{"compound": "HfTa2C3", "space_group": "Immm", "method": "PET-OMAD-S (machine-learned potential)", "wavenumber of the lowest-lying optical phonon at the Brillouin zone centre (negative if imaginary) [cm^-1]": 119.9}
{"compound": "ordered InSe0.5S0.5", "space_group": "R3m", "method": "PBE+D3(BJ)", "wavenumber of the lowest-lying optical phonon at the Brillouin zone centre (negative if imaginary) [cm^-1]": 41.51}
{"compound": "TiFe3", "space_group": "P4/mmm", "method": "PET-OMat-S (machine-learned potential)", "wavenumber of the lowest-lying optical phonon at the Brillouin zone centre (negative if imaginary) [cm^-1]": 181.6}
{"compound": "TaSnS4", "system": "two-dimensional structure", "method": "PET-MAD-S 1.6 (machine-learned potential)", "wavenumber of the lowest-lying optical phonon at the Brillouin zone centre (negative if imaginary) [cm^-1]": 42.75}
{"compound": "TiSi (titanium monosilicide)", "space_group": "Cmmm", "method": "GGA-PBEsol", "wavenumber of the lowest-lying optical phonon at the Brillouin zone centre (negative if imaginary) [cm^-1]": 149.8}
{"compound": "NbMo2", "space_group": "Fmmm", "method": "PET-MAD-S 1.6 (machine-learned potential)", "wavenumber of the lowest-lying optical phonon at the Brillouin zone centre (negative if imaginary) [cm^-1]": 121.1}
{"compound": "ordered Cd0.5Hg0.5S", "space_group": "R3m", "method": "GGA-PBE", "wavenumber of the lowest-lying optical phonon at the Brillouin zone centre (negative if imaginary) [cm^-1]": 31.63}
{"compound": "Zr3GeO8", "space_group": "C2/m", "method": "vdW-DF2", "wavenumber of the lowest-lying optical phonon at the Brillouin zone centre (negative if imaginary) [cm^-1]": 77.85}
{"compound": "ordered Hf0.5Ti0.5C", "space_group": "P-6m2", "method": "GGA-PBEsol", "wavenumber of the lowest-lying optical phonon at the Brillouin zone centre (negative if imaginary) [cm^-1]": 244.0}
{"compound": "AgCd2CCl", "space_group": "P4/mmm", "method": "MACE-MPA-0 (machine-learned potential)", "wavenumber of the lowest-lying optical phonon at the Brillouin zone centre (negative if imaginary) [cm^-1]": 22.11}
{"compound": "NaAgO", "space_group": "P4/mmm", "method": "SevenNet-l3i5 (machine-learned potential)", "wavenumber of the lowest-lying optical phonon at the Brillouin zone centre (negative if imaginary) [cm^-1]": 121.0}
{"compound": "Pt5Co4Pd", "space_group": "P4/m", "method": "EAM (force field)", "wavenumber of the lowest-lying optical phonon at the Brillouin zone centre (negative if imaginary) [cm^-1]": 23.21}
{"compound": "B5P3As2", "space_group": "R3m", "method": "MACE-MPA-0 (machine-learned potential)", "wavenumber of the lowest-lying optical phonon at the Brillouin zone centre (negative if imaginary) [cm^-1]": 100.1}
{"compound": "BaSnO2", "space_group": "P4mm", "system": "lattice parameters set to PbSnO2 values", "method": "r2SCAN+rVV10", "wavenumber of the lowest-lying optical phonon at the Brillouin zone centre (negative if imaginary) [cm^-1]": 131.8}
{"compound": "GaAl3P2As2", "space_group": "Pm", "system": "+2.4% uniaxial strain along [001], other dimensions held", "method": "GGA-PBEsol", "wavenumber of the lowest-lying optical phonon at the Brillouin zone centre (negative if imaginary) [cm^-1]": 73.46}
{"compound": "cubic PZO", "system": "at 4 GPa", "method": "GGA-PBEsol", "wavenumber of the lowest-lying optical phonon at the Brillouin zone centre (negative if imaginary) [cm^-1]": -136.2}